Computed values

Formula & System & Method & Minimum non-bonding separation of adsorbate H from surface B [angstrom] & Largest-magnitude change in Co-Co bond length on adsorption (signed) [angstrom] & Largest change in Co-C bond length on adsorption [angstrom] \\
\hline
dicobalt hexacarbonyl tert-butylacetylene adsorbed on a free monolayer of h-BN & coverage 0.74 per nm², intact & r2SCAN+rVV10 & 2.44 & 0.014 & -0.012 \\